DFT results

Q: What does RPBE//r2SCAN+rVV10 give for the reaction O-Hf(NMe2)3* + H2O → O-Hf(NMe2)2(OH)* + HNMe2 (co-reactant's ligand exchange; following O-H* + Hf(NMe2)4 → O-Hf(NMe2)3* + HNMe2; the grafted Hf is bonded to two O of the surface) on hydroxylated monoclinic ZrO2(-111), with 4.5 bridging OH per nm² (1.33 nm² cell) (remark: r2SCAN+rVV10 missed its lab check on barriers; the barrier may be largely the molecule's release from another site)?
A: The activation barrier (from the adsorbed state) is 1.14 eV, the transition-state energy (relative to the separated reactants) is 0.59 eV and the reverse barrier (from the adsorbed products) is 0.85 eV.